Ge4SeS3 (P-1), ruthenium on the germanium site (RuGe), chemically ordered alloy, 2i site, 3 S neighbors, mean bond length 2.44 Å by r2SCAN+rVV10 => Bader charge of the Ru atom in charge state 0 0.47 e, Bader charge of the Ru atom in charge state -1 0.34 e